Computed values

* Bi1 Na1 Rb1 Tl1, (11-20)-oriented slab, slab thickness of about 11 Å, indexed in the ordered cell, Na atoms nearest the surface replaced with In: HSE12s calculated electronic band gap 0.60 eV
* Al1 As4 Ga1 Si1 Zn1 in #82: r2SCAN calculated electronic band gap 1.60 eV
* Pd4Hg3 in Immm: HSE06 calculated electronic band gap 0.00 eV
* V3Mo4 in I4/mmm: r2SCAN calculated electronic band gap 0.00 eV
* SrHN in Cmcm, (100) surface, 12.9 Å film: HSE06 calculated electronic band gap 1.69 eV
* P1 Pd4 Si1 (110) surface in #141, slab thickness = 8.0 Å: r2SCAN calculated electronic band gap 0.00 eV
* Sc4SbTe3 in I4/mmm, (100) surface, 8.7 Å film: HSE06 calculated electronic band gap 0.00 eV
* Cd4 Hg1 S4 Te1 (010) surface in #8, slab thickness = 8.4 Å: HSE06 calculated electronic band gap 2.26 eV